First-principles data

PBEsol ΔSCF on r2SCAN geometries run on zircon-type hafnium silicate, phosphorus–yttrium complex (PSi–YHf), charge -2, atom: Y with 8 O at 2.22 to 2.39 Å, part of the defect (remark: such values missed their lab check, which had only other elements) finished: core-level Y 3d binding-energy shift (relative to Y on Hf's site at charge -1) = -0.05 eV
r2SCAN ΔSCF run on cubic yttrium oxide in Ia-3, #206, nickel incorporated on the yttrium sublattice (NiY), charge +1, on the Y site with 6 O at 2.28 Å, atom: Y with 6 O at 2.22 to 2.33 Å, 4.0 Å from the defect (remark: such values missed their lab check, which had only other elements) finished: core-level Y 3d binding-energy shift (relative to the same site in the perfect crystal) = 0.29 eV, core-level Y 3d binding-energy shift (relative to the mean over Y's sites in the perfect crystal) = 0.26 eV, initial-state part of the Y 3d shift (relative to the same site in the perfect crystal) = 0.35 eV, final-state (screening) part of the Y 3d shift (relative to the same site in the perfect crystal) = -0.06 eV
HSE06 ΔSCF on r2SCAN geometries run on anatase titanium dioxide, magnesium–yttrium complex (MgTi–YTi), charge -1, atom: Y with 6 O at 2.12 to 2.27 Å, part of the defect (remark: such values missed their lab check, which had only other elements) finished: core-level Y 3d binding-energy shift (relative to Y on Ti's site at charge -1) = 0.82 eV